TlIr3O6 (Cmcm) was studied in r²SCAN, where its G equals 25 GPa and its Young's modulus E equals 68 GPa.
AcFeO₃ (Pm3̄m) was studied in r²SCAN, where its E_f equals -2.8 eV atom⁻¹.
CsLiCdGeP₄ (I4̄) was studied in r2SCAN+rVV10, where its E_f equals -0.4 eV atom⁻¹.
Within r2SCAN+rVV10, CsHgBr₃ (Pm3̄m) is found to have a B_0 of 31 GPa.
Within HSE, B-type Pm₂O₃ (remark: 4f levels left out) is found to have a calculated band gap of 5.2 eV.
Within GGA-PBEsol, KNa₃GeNb₂TeO₁₂ (C2/m) is found to have a volume per atom of 13 A^3/atom.
OsAs₂Se (Pnnm) was studied in r²SCAN, where its B_0 equals 120 GPa.
KGdHfO₄ (P4̄2₁m) was studied in r²SCAN, where its E_surf for the lowest-energy termination of the most easily formed face equals 0.30 J/m².
Within r²SCAN, MgGeO₃ (R3c) is found to have a net spin moment of 0.0 μB per atom.
Within r²SCAN, OsSi₂(111) surface (C2/m) is found to have a vacuum work function of 4.9 eV.
Within r²SCAN, K₃Pd₈Hg (R3m) is found to have a B_0 of 79 GPa.
Lu₁₄AgBi₁₆InO₄₈ (P1) was studied in r2SCANh, where its volume per atom equals 15 A^3/atom.